Calculated properties

calcium ruthenium phosphide (CaRuP), film, in (100) orientation,, around 12 Å in thickness, indices relative to the ordered structure's axes, outermost Ca exchanged for La by HSE12 → work function 2.69 eV